Q: What does DD-r²SCANH with spin-orbit coupling give for NaNbWO6 (R3)?
A: The minimum direct energy gap less the fundamental gap with the dielectric-dependent hybrid DD-r²SCANH is 0.03 eV.